DFT results

* Al10Si2O19 in Pm: r²SCAN + spin-orbit coupling valence-band spin splitting 1 meV, spin-splitting energy ΔE (CB) 0.00 meV
* Cs₃RbNa₂Bi₂ in P3m1: r²SCAN+rVV10 effective mass of holes in the a–b plane 2.8 m₀, hole effective mass along c 2.5 m₀
* Ti₅Co₃ in P4/mmm: DFT-r2SCAN relative change in magnetic moment per unit volumetric strain, (dM/M)/(dV/V) 2.05, bulk modulus (K) 143 GPa
* Ca₃TiNb₃N₈ in R-3m: DFT-r2SCAN abs. cross section per particle volume (small sphere in water, 400–700 nm) 8.5 μm²/μm³, abs. cross section per particle volume (small sphere in water, 700–1350 nm) 5.6 μm²/μm³